{"compound": "titanium silicocarbide (Ti₃SiC₂)", "space_group": "P6₃/mmc, hexagonal", "system": "one O atom captured by the Si monovacancy, O coordinated by 3 Ti, vacancy formation energy included, O referenced to O₂ gas and removed Si to elemental Si", "method": "RPBE on rescaled r²SCAN geometries", "remark": "not checked against measurements", "solution energy without ZPE correction [eV]": -1.42, "solution energy including r2SCAN zero-point energy [eV]": -1.39}
{"compound": "the reactant complex of the gas-phase oxidative addition CuCp + SiH2Cl2 → Cu(SiH2Cl)CpCl", "system": "singlet", "method": "r²SCAN-D4//ωB97X-D3(BJ)", "remark": "not checked against measurements", "H − H(separated reactants) at 298 K [kJ/mol]": -137.1}
{"compound": "bare anatase TiO2(101)", "system": "ordered monolayer of the thiol C6HF5S (R-SH → RS* + H*, R = pentafluorophenyl, H* on a surface anion), 2.07 molecules per nm², 2 per cell", "method": "r²SCAN+rVV10 on rev-vdW-DF2 geometries", "remark": "not checked against measurements", "monolayer formation energy per molecule from the uncoated substrate and the vapor (negative values favorable) [eV]": -1.25}
{"compound": "zinc(II) oxide (ZnO)", "system": "Te_{O} defect, total spin moment of 1 μB in the +1 charge state and 0 μB in the 0 charge state", "method": "HISS", "remark": "this method missed its lab check", "donor level (+1/0) above E_v [eV]": 1.29, "donor level (+1/0) below E_c [eV]": 2.17}
{"compound": "zirconium orthosilicate (ZrSiO₄)", "space_group": "I4₁/amd, tetragonal", "system": "nearest-neighbor N_{O}–N_{O} pair, charge -1, spin 1/2, about C1 symmetry, nucleus: Zr with 7 O at 2.13 to 2.30 Å and 1 N at 2.16 Å, 2.16 Å from the atom with the most spin", "method": "DD-PBE0 on HSE06 geometries", "remark": "this charge is never the stable one; the isotropic part is numerically unsure by about 3 MHz; the isotropic part lacks core polarization", "isotropic hyperfine parameter a for zirconium-91 [MHz]": 14.4}
{"compound": "gaseous PtO2", "system": "name: platinum dioxide", "method": "binary-encounter-Bethe (BEB) theory on G0W0 levels//ωB97X-D3(BJ)", "remark": "not checked against measurements", "total ionization cross section at an incident electron energy of 12 eV [Å²]": 0.0564, "total ionization cross section at an incident electron energy of 15 eV [Å²]": 0.675, "total ionization cross section at an incident electron energy of 20 eV [Å²]": 2.32, "total ionization cross section at an incident electron energy of 30 eV [Å²]": 4.84, "total ionization cross section at an incident electron energy of 50 eV [Å²]": 7.16, "total ionization cross section at an incident electron energy of 70 eV [Å²]": 7.90}
{"compound": "hydroxylated (101) face of α-cristobalite SiO₂ with 4.9 OH nm⁻² present as single silanols", "system": "band of the bend of CH bonded to two C and Ru (the lower in wavenumber of 2 such; one mode per cell) at the reacting site after the step O-H* + Ru(EtCp)(dmpd) → O-Ru(dmpd)* + EtCpH (dmpd = 2,4-dimethylpentadienyl), cell area 1.6 nm²", "method": "DFT-PBEsol", "remark": "such values missed their lab check in r2SCAN+rVV10; the product may have lower forms", "harmonic vibrational wavenumber ν̃ [1/cm]": 898}
{"compound": "amorphous In-Zn oxide (In:Zn = 1:3)", "system": "O atom (bonded to 2 In and 2 Zn; to 1 In and 3 Zn without the defect; 2.99 Å from the defect) at interstitial H (charge +1; as a hydroxyl; nearest metals Zn at 2.3 Å, Zn at 2.5 Å, In at 2.6 Å, In at 2.9 Å and Zn at 2.9 Å)", "method": "LAK on r²SCAN geometries", "remark": "such values missed their lab check; a learned potential made the glass; includes a lasting rearrangement of the glass", "¹⁷O C_Q [MHz]": -1.53}
{"compound": "the gas-phase dissociation SeH(hmds)⁻ → SeH + hmds⁻", "system": "hmds: bis(trimethylsilyl)amido", "method": "ωB97M-V//ωB97X-D3(BJ)", "remark": "not checked against measurements", "fragmentation energy at 0 K [eV]": 0.72}
{"compound": "gaseous PdF(acac)⁻", "system": "doublet, anion of: (acetylacetonato)fluoropalladium", "method": "ωB97X-D3(BJ)", "Pd partial atomic charge (Hirshfeld) [e]": 0.37, "F partial atomic charge (Hirshfeld) [e]": -0.63, "acac ligand charge (Hirshfeld) [e]": -0.74, "Hirshfeld spin density on Pd": 0.87, "Hirshfeld spin density on F": 0.04, "Hirshfeld spin population on the acetylacetonato ligand": 0.09}
{"compound": "La/Nb co-doped orthorhombic Pbcn HfO₂ with 6.25% La and 6.25% Nb on the cation sites", "system": "in-plane lattice fixed to the polar phase's (001) plane at -2% biaxial strain, most stable orientation of this phase, one Hf₂₈La₂Nb₂O₆₄ special quasirandom structure", "method": "r²SCAN+rVV10", "unit-cell volume per cation site [Å^3]": 36.02, "average biaxial film stress σ_f (compressive negative) [GPa]": -1.8}
{"compound": "H₃PO₄ attack on a Si(OH)₂F-OSiH₃ cluster representing SiO₂ with Si–O bond rupture in aqueous medium", "system": "2 additional explicit water molecules, 1 M etchant, associative mechanism", "method": "LC-ωPBE-D3(BJ)/SMD//B3LYP-D4", "remark": "this method missed its lab check", "Gibbs free energy of activation ΔG‡ at 25 °C for the greatest climb from the reactants or any previously reached minimum [kJ/mol]": 50.8, "common logarithm of the transition-state theory (TST) rate per bond per second in 1 molar etchant at 25 °C": 3.9}